PET-OMAD-S+D3(BJ) (machine-learned potential) predicts that a two-dimensional (2D) nanosheet of 2H-WSSe (1 layer thick) has a cleavage energy of 0.94 J/m^2.

PET-OMat-S+D3(BJ) (machine-learned potential) gives a two-dimensional (2D) nanosheet of SnSSe in P3m1 (2-layer-thick film) a cleavage energy of 0.36 J/m^2.

DFT (LDA) predicts that a two-dimensional (2D) nanosheet of Sn<sub>3</sub>ZrS<sub>8</sub> in P2/m (1 layer thick) has a cleavage energy of 0.29 J/m^2.

PBE+D3(BJ) gives a two-dimensional (2D) nanosheet of MoSeTe in P2<sub>1</sub>/m (1 layer thick) a cleavage energy of 0.53 J/m^2.

MACE-MPA-0+D3(BJ) (machine-learned potential) predicts that a two-dimensional (2D) nanosheet of SnGeSb<sub>4</sub>Te<sub>8</sub> in Cm (2-layer-thick film) has a cleavage energy of 0.49 J/m^2.

r2SCAN+D3(BJ) gives a sheet of Sn2SSe3 in Pc (2 layers) a cleavage energy of 0.30 J/m^2.

PBE+D3(BJ) predicts that a sheet of Hf3S2Se2Te2 in C2/m (2 layers) has a cleavage energy of 0.40 J/m^2.

PET-OMAD-S+D3(BJ) (machine-learned potential) predicts that a two-dimensional (2D) nanosheet of ε-InSe in P-6m2 (1 layer thick) has a cleavage energy of 0.50 J/m^2.